B2 VRu (space group Pm-3m), +4.5% uniaxial strain along [111], other dimensions held; r²SCAN; DOS within ~0.2 eV of EF: 1.668 states/eV per atom; Fermi velocity averaged over the Fermi surface: 2.928 10⁵ m/s; strain-induced change in total energy: 30.69 meV per atom; uniaxial normal stress (compression negative): 15.24 GPa
ordered ScAs₀.₇₅Sb₀.₂₅ (space group Cmmm); PBEsol; DOS within ~0.2 eV of EF: 0.156 states/eV per atom; VRH shear modulus G: 50.95 GPa; Young's modulus (Voigt–Reuss–Hill average): 127.8 GPa; isotropic Poisson ratio (VRH): 0.254; polycrystalline longitudinal sound velocity: 5.450 km/s; transverse elastic wave velocity in the polycrystal: 3.129 km/s
GeBiSe₃ (space group R-3); HSE06+D3(BJ); calculated lowest direct band-gap energy E_dir: 0.693 eV; hole effective mass mh* harmonically averaged over directions: 0.264 mₑ
LaMoN₃ (space group Cmcm); HSE06; V/N: 15.1 Å3/atom